Calculated properties

Formula	Space group	System	Functional	Remark	Quadrupole coupling eQVzz/h of ¹⁷O [MHz]
monoclinic ZrO2	P21/c	F on O's site next to Ga on Zr's site, charge -1, spin 1/2, on the O site with 3 Zr at a mean 2.09 Å, about C1 symmetry, nucleus: O with 3 Zr at 2.10 to 2.20 Å and 1 Ga at 2.27 Å, 2.27 Å from the atom with the most spin	r2SCAN on HSE06 geometries	this charge is never the stable one; the sign means little, as η is near 1	0.67